Calculated properties

r2SCAN+rVV10 run on wurtzite Ga0.67Sc0.33N(0001) film sandwiched between Ta-terminated TaC(111) electrodes under short-circuit conditions, ordered-alloy slab of 8 cation planes, minority cations forming zigzag chains, NaCl-structure TaC strained to fit the slab, abrupt single-domain approximation, interface where the polarization points out of the slab (remark: not checked against measurements) finished: N_contacts/A for N(film)–Ta(electrode) = 10.6 per nm², closest N(film)···Ta(electrode) contact = 2.61 Å, average N–Ta contact length (N in the film, Ta in the electrode) = 2.73 Å, N_contacts/A for Ga(film)–Ta(electrode) = 21.1 per nm², closest Ga(film)···Ta(electrode) contact = 2.79 Å, average Ga–Ta contact length (Ga in the film, Ta in the electrode) = 2.81 Å